Within PBE, BaSrZrTiO₆ (Pmmm) (remark: doubtful: the cell and its end members may not have kept one structure) is found to have an energy relative to the composition-weighted average of Ba₂ZrTiO₆ and Sr₂ZrTiO₆ in their P4/mmm forms of 1.996 meV per atom.